DFT results

## rhombohedral Bi2Te3 in R-3m
DFT (PBE) results
remark: of the electrons alone, at long wavelengths
index of refraction: 4.91
birefringence: 1.31
experimental value: refractive index 9.2